{"formula": "aluminum antimonide", "case": "Al-site Ti", "xc": "r2SCAN+rVV10", "d_min(Ti–Sb), q = +1 [Å]": 2.71, "off-centre displacement of the Ti atom at charge +1 [Å]": 0.11, "d_min(Ti–Sb), q = 0 [Å]": 2.71, "off-centre displacement of the Ti atom at charge 0 [Å]": 0.12, "d_min(Ti–Sb), q = -1 [Å]": 2.72, "off-centre displacement of the Ti atom at charge -1 [Å]": 0.03}
{"formula": "indium antimonide", "case": "In-site Ti", "xc": "r2SCAN+rVV10", "d_min(Ti–Sb), q = +1 [Å]": 2.70, "off-centre displacement of the Ti atom at charge +1 [Å]": 0.10, "d_min(Ti–Sb), q = 0 [Å]": 2.74, "off-centre displacement of the Ti atom at charge 0 [Å]": 0.12}